First-principles data

gaseous GaCl(OMe), name: chloro(methoxo)gallium
functional: binary-encounter-Bethe (BEB) theory on Hartree-Fock orbitals with an ωB97M-V threshold
remark: this method missed its lab check
peak total electron-impact ionization cross section: 10.1 Å²

gaseous AlFBr2, name: dibromofluoroaluminium
functional: binary-encounter-Bethe (BEB) theory on G0W0 levels//ωB97X-D3(BJ)
remark: this method missed its lab check
peak total electron-impact ionization cross section: 11.4 Å²

gaseous InH3(NMe3), name: trihydrido(trimethylamine)indium
functional: binary-encounter-Bethe (BEB) theory on Hartree-Fock orbitals with an ωB97M-V threshold
remark: this method missed its lab check
peak total electron-impact ionization cross section: 15.5 Å²

gaseous SiPh(OMe)2, name: dimethoxo(phenyl)silicon
functional: binary-encounter-Bethe (BEB) theory on Hartree-Fock orbitals with an ωB97M-V threshold
remark: this method missed its lab check
peak total electron-impact ionization cross section: 23.5 Å²

gaseous SiMe2Br, name: bromodimethylsilicon
functional: binary-encounter-Bethe (BEB) theory on Hartree-Fock orbitals with an ωB97M-V threshold
remark: this method missed its lab check
peak total electron-impact ionization cross section: 13.2 Å²

gaseous GeH2(SMe2), name: (dimethyl sulfide)dihydridogermanium
functional: binary-encounter-Bethe (BEB) theory on Hartree-Fock orbitals with an ωB97M-V threshold
remark: this method missed its lab check
peak total electron-impact ionization cross section: 14.2 Å²

gaseous BrO2, name: bromine dioxide
functional: binary-encounter-Bethe (BEB) theory on G0W0 levels//ωB97X-D3(BJ)
remark: this method missed its lab check
peak total electron-impact ionization cross section: 6.71 Å²

gaseous CHFI, name: fluoroiodomethyl radical
functional: binary-encounter-Bethe (BEB) theory on Hartree-Fock orbitals with an ωB97M-V threshold
remark: this method missed its lab check
peak total electron-impact ionization cross section: 7.83 Å²

gaseous SeH(NH2), name: amidohydridoselenium
functional: binary-encounter-Bethe (BEB) theory on G0W0 levels//ωB97X-D3(BJ)
remark: this method missed its lab check
peak total electron-impact ionization cross section: 7.66 Å²

gaseous InOCl, name: chlorooxoindium
functional: binary-encounter-Bethe (BEB) theory on G0W0 levels//ωB97X-D3(BJ)
remark: this method missed its lab check
peak total electron-impact ionization cross section: 9.39 Å²

gaseous CoHCl, name: chlorohydridocobalt
functional: binary-encounter-Bethe (BEB) theory on G0W0 levels//ωB97X-D3(BJ)
remark: not checked against measurements
peak total electron-impact ionization cross section: 7.24 Å²
electron energy at the peak of the ionization cross section: 80 eV

gaseous PtMe3(OH), name: hydroxotrimethylplatinum
functional: binary-encounter-Bethe (BEB) theory on G0W0 levels//ωB97X-D3(BJ)
remark: not checked against measurements
peak total electron-impact ionization cross section: 19.4 Å²
electron energy at the peak of the ionization cross section: 75 eV

gaseous B(vinyl)3, name: trivinylborane
functional: binary-encounter-Bethe (BEB) theory on Hartree-Fock orbitals with an ωB97M-V threshold
remark: this method missed its lab check
peak total electron-impact ionization cross section: 16.2 Å²

gaseous AlBr3(NCMe), name: (acetonitrile)tribromoaluminium
functional: binary-encounter-Bethe (BEB) theory on G0W0 levels//ωB97X-D3(BJ)
remark: this method missed its lab check
peak total electron-impact ionization cross section: 22.5 Å²

gaseous WF5(NiPr2), name: (diisopropylamido)pentafluorotungsten
functional: binary-encounter-Bethe (BEB) theory on Hartree-Fock orbitals with an ωB97M-V threshold
remark: not checked against measurements
peak total electron-impact ionization cross section: 23.5 Å²
electron energy at the peak of the ionization cross section: 95 eV

gaseous SnMe2F2, name: difluorodimethyltin
functional: binary-encounter-Bethe (BEB) theory on G0W0 levels//ωB97X-D3(BJ)
remark: this method missed its lab check
peak total electron-impact ionization cross section: 11.7 Å²